scandium manganese silicide ScMnSi, thin (100)-oriented layer, approximately 8 Å thick, indexed in the ordered unit cell, with Fe on the outermost Mn sites by PBEsol -> mean nearest-neighbour distance 2.442 Å, distance between the outermost atomic planes 5.579 Å, shortest interatomic distance between a substituted site and the remainder of the film 2.325 Å